DFT results

| Formula | Space group | System | Functional | Remark | Result | experimental value |
|---|---|---|---|---|---|---|
| monoclinic TiSiC2 | Cm, #8 | - | PBEsol on HSE06 bands with spin–orbit coupling | doubtful | orientation-averaged electron mobility at 300 K 266.5 cm²/Vs; Tr(μh)/3 at T = 300 K 37.13 cm²/Vs | - |
| cubic GaPdHfLi | F-43m, #216 | - | PBEsol on HSE06 bands with spin–orbit coupling | - | orientation-averaged electron mobility at 300 K 56.37 cm²/Vs; Tr(μh)/3 at T = 300 K 175.4 cm²/Vs | - |
| tetragonal HgBeS2 | I-42d, #122 | - | PBEsol on HSE06 bands with spin–orbit coupling | - | orientation-averaged electron mobility at 300 K 156.9 cm²/Vs; electron mobility perpendicular to the c axis at 300 K 177.6 cm²/Vs; μe,∥c (300 K) 115.5 cm²/Vs; hole mobility within the (001) plane at 300 K 20.68 cm²/Vs | - |
| monoclinic AgScS2 | C2, #5 | - | PBEsol on HSE06 bands with spin–orbit coupling | - | orientation-averaged electron mobility at 300 K 39.95 cm²/Vs; Tr(μh)/3 at T = 300 K 55.13 cm²/Vs | - |
| CdZnS2 | P3m1 | +2% biaxial strain in the (0001) plane | PBEsol on HSE06 bands with spin–orbit coupling | - | orientation-averaged electron mobility at 300 K 335.6 cm²/Vs; electron mobility (strain-plane average, 300 K) 328.7 cm²/Vs; 300 K electron mobility, perpendicular to the plane of strain 349.3 cm²/Vs; Tr(μh)/3 at T = 300 K 21.82 cm²/Vs; average hole drift mobility in the plane of strain at 300 K 23.94 cm²/Vs; μh (300 K, perpendicular to the strained plane) 17.58 cm²/Vs | - |
| trigonal AlNH2 | P3m1, #156 | - | PBEsol on HSE06 bands with spin–orbit coupling | - | orientation-averaged electron mobility at 300 K 34.21 cm²/Vs; electron mobility perpendicular to the c axis at 300 K 46.60 cm²/Vs; μe,∥c (300 K) 9.425 cm²/Vs; Tr(μh)/3 at T = 300 K 25.28 cm²/Vs; hole mobility within the (001) plane at 300 K 25.75 cm²/Vs; μh (∥ c, 300 K) 24.35 cm²/Vs | - |
| rhombohedral GaBAs2 | R3m, #160 | - | PBEsol on HSE06 bands with spin–orbit coupling | - | orientation-averaged electron mobility at 300 K 254.7 cm²/Vs; electron mobility perpendicular to the c axis at 300 K 262.3 cm²/Vs; μe,∥c (300 K) 239.5 cm²/Vs; Tr(μh)/3 at T = 300 K 986.0 cm²/Vs; hole mobility within the (001) plane at 300 K 1256 cm²/Vs; μh (∥ c, 300 K) 446.9 cm²/Vs | - |
| AlTe | R3m | at 1.5 GPa | PBEsol on HSE06 bands with spin–orbit coupling | - | orientation-averaged electron mobility at 300 K 224.7 cm²/Vs; electron mobility perpendicular to the c axis at 300 K 224.0 cm²/Vs; μe,∥c (300 K) 226.0 cm²/Vs; Tr(μh)/3 at T = 300 K 310.9 cm²/Vs; hole mobility within the (001) plane at 300 K 155.2 cm²/Vs; μh (∥ c, 300 K) 622.2 cm²/Vs | - |
| tetragonal ordered Ga0.5Al0.5N | P4/mmm, #123 | at 12 GPa | PBEsol on HSE06 bands with spin–orbit coupling | - | orientation-averaged electron mobility at 300 K 1145 cm²/Vs; electron mobility perpendicular to the c axis at 300 K 1039 cm²/Vs; μe,∥c (300 K) 1357 cm²/Vs; Tr(μh)/3 at T = 300 K 93.31 cm²/Vs; hole mobility within the (001) plane at 300 K 56.10 cm²/Vs; μh (∥ c, 300 K) 167.7 cm²/Vs | Ga0.5Al0.5N (alloy, P63mc): electron mobility 74 cm²/(V s) (film, 4.4e+18 carriers per cm³, n-type, Si-In co-doped); Ga0.5Al0.5N (alloy, wurtzite, P63mc): hole mobility 2.7 cm²/(V s) (film, 2.2e+17 carriers per cm³, p-type, Mg-doped, on AlN/sapphire template) |
| rhombohedral InBPSb | R3m, #160 | uniaxial strain ∥ [0001]: -0.5% | PBEsol on HSE06 bands with spin–orbit coupling | - | orientation-averaged electron mobility at 300 K 323.3 cm²/Vs; electron mobility parallel to the applied stress at 300 K 344.7 cm²/Vs; average electron mobility perpendicular to the stress at 300 K 312.6 cm²/Vs; Tr(μh)/3 at T = 300 K 1108 cm²/Vs; mean hole mobility transverse to the applied stress at 300 K 1471 cm²/Vs | - |
| tetragonal zinc silicate | I-42m, #121 | - | PBEsol on HSE06 bands with spin–orbit coupling | - | orientation-averaged electron mobility at 300 K 90.91 cm²/Vs; electron mobility perpendicular to the c axis at 300 K 90.52 cm²/Vs; μe,∥c (300 K) 91.71 cm²/Vs; electron mobility parallel to the applied stress at 300 K 91.71 cm²/Vs; average electron mobility perpendicular to the stress at 300 K 90.52 cm²/Vs | - |
| rhombohedral magnesium germanium nitride | R3m, #160 | - | PBEsol on HSE06 bands with spin–orbit coupling | - | orientation-averaged electron mobility at 300 K 901.4 cm²/Vs; electron mobility perpendicular to the c axis at 300 K 1000 cm²/Vs; μe,∥c (300 K) 703.2 cm²/Vs; electron mobility (strain-plane average, 300 K) 851.8 cm²/Vs; 300 K electron mobility, perpendicular to the plane of strain 1000 cm²/Vs | - |
| cubic AlAuHf | F-43m, #216 | - | PBEsol on HSE06 bands with spin–orbit coupling | - | orientation-averaged electron mobility at 300 K 367.2 cm²/Vs; electron mobility (strain-plane average, 300 K) 367.2 cm²/Vs; 300 K electron mobility, perpendicular to the plane of strain 367.2 cm²/Vs | - |
| tetragonal ordered In0.5Al0.5Sb | I-42d, #122 | - | PBEsol on HSE06 bands with spin–orbit coupling | - | orientation-averaged electron mobility at 300 K 9791 cm²/Vs; electron mobility perpendicular to the c axis at 300 K 9841 cm²/Vs; μe,∥c (300 K) 9690 cm²/Vs; Tr(μh)/3 at T = 300 K 433.4 cm²/Vs; hole mobility within the (001) plane at 300 K 428.1 cm²/Vs; μh (∥ c, 300 K) 444.0 cm²/Vs | In0.5Al0.5Sb (alloy, F-43m): hole mobility 80 cm²/(V s) (298 K, p-type) |
| tetragonal ordered In0.25Ga0.75N | P-4m2, #115 | uniaxial strain ∥ [100]: +1.5% | PBEsol on HSE06 bands with spin–orbit coupling | - | orientation-averaged electron mobility at 300 K 1940 cm²/Vs; electron mobility parallel to the applied stress at 300 K 1980 cm²/Vs; average electron mobility perpendicular to the stress at 300 K 1920 cm²/Vs; Tr(μh)/3 at T = 300 K 83.60 cm²/Vs; 300 K mobility of holes in the loading direction 22.75 cm²/Vs; mean hole mobility transverse to the applied stress at 300 K 114.0 cm²/Vs | - |
| rhombohedral AlBN2 | R3m, #160 | uniaxial strain ∥ [0001]: -0.8% | PBEsol on HSE06 bands with spin–orbit coupling | - | orientation-averaged electron mobility at 300 K 258.9 cm²/Vs; electron mobility parallel to the applied stress at 300 K 342.7 cm²/Vs; average electron mobility perpendicular to the stress at 300 K 217.1 cm²/Vs; Tr(μh)/3 at T = 300 K 39.08 cm²/Vs; 300 K mobility of holes in the loading direction 11.78 cm²/Vs; mean hole mobility transverse to the applied stress at 300 K 52.73 cm²/Vs | - |
| alpha-silver aluminum oxide | - | under biaxial strain of +0.75% in the (10-10) plane | PBEsol on HSE06 bands with spin–orbit coupling | - | orientation-averaged electron mobility at 300 K 108.4 cm²/Vs; electron mobility (strain-plane average, 300 K) 130.7 cm²/Vs; 300 K electron mobility, perpendicular to the plane of strain 63.76 cm²/Vs; Tr(μh)/3 at T = 300 K 14.72 cm²/Vs; average hole drift mobility in the plane of strain at 300 K 13.08 cm²/Vs; μh (300 K, perpendicular to the strained plane) 18.00 cm²/Vs | - |
| tetragonal Ga4CN2O | I-42m, #121 | - | PBEsol on HSE06 bands with spin–orbit coupling | - | orientation-averaged electron mobility at 300 K 1025 cm²/Vs; electron mobility perpendicular to the c axis at 300 K 1063 cm²/Vs; μe,∥c (300 K) 947.9 cm²/Vs; Tr(μh)/3 at T = 300 K 46.46 cm²/Vs; hole mobility within the (001) plane at 300 K 38.08 cm²/Vs; μh (∥ c, 300 K) 63.23 cm²/Vs | - |
| CuPt-ordered In0.5Al0.5P | - | at 1 GPa | PBEsol on HSE06 bands with spin–orbit coupling | - | orientation-averaged electron mobility at 300 K 325.7 cm²/Vs; electron mobility perpendicular to the c axis at 300 K 297.9 cm²/Vs; μe,∥c (300 K) 381.2 cm²/Vs; Tr(μh)/3 at T = 300 K 178.5 cm²/Vs; hole mobility within the (001) plane at 300 K 236.1 cm²/Vs | In0.5Al0.5P (alloy, F-43m): electron mobility 400 cm²/(V s) (1e+17 carriers per cm³, 300 K, n-type, Se-doped) |
| half-Heusler PdZrGe | - | - | PBEsol on HSE06 bands with spin–orbit coupling | - | orientation-averaged electron mobility at 300 K 159.6 cm²/Vs; Tr(μh)/3 at T = 300 K 150.5 cm²/Vs | - |
| ZnGaAsS | R3m | +1.5% biaxial strain in the (0001) plane | PBEsol on HSE06 bands with spin–orbit coupling | - | orientation-averaged electron mobility at 300 K 1218 cm²/Vs; electron mobility (strain-plane average, 300 K) 1249 cm²/Vs; 300 K electron mobility, perpendicular to the plane of strain 1156 cm²/Vs; Tr(μh)/3 at T = 300 K 256.3 cm²/Vs; average hole drift mobility in the plane of strain at 300 K 357.9 cm²/Vs; μh (300 K, perpendicular to the strained plane) 53.27 cm²/Vs | - |
| tetragonal ordered AlP0.5As0.5 | P-4m2, #115 | at 2 GPa | PBEsol on HSE06 bands with spin–orbit coupling | - | orientation-averaged electron mobility at 300 K 745.1 cm²/Vs; electron mobility perpendicular to the c axis at 300 K 622.3 cm²/Vs; μe,∥c (300 K) 990.6 cm²/Vs; Tr(μh)/3 at T = 300 K 171.2 cm²/Vs; hole mobility within the (001) plane at 300 K 179.0 cm²/Vs | - |
| trigonal ordered Mg0.75Zn0.25O | P3m1, #156 | - | PBEsol on HSE06 bands with spin–orbit coupling | - | orientation-averaged electron mobility at 300 K 187.9 cm²/Vs; electron mobility perpendicular to the c axis at 300 K 208.6 cm²/Vs; μe,∥c (300 K) 146.5 cm²/Vs; electron mobility parallel to the applied stress at 300 K 146.5 cm²/Vs; average electron mobility perpendicular to the stress at 300 K 208.6 cm²/Vs | - |
| Sc2InYN4 | Cmmm | - | PBEsol on HSE06 bands with spin–orbit coupling | - | orientation-averaged electron mobility at 300 K 222.7 cm²/Vs | - |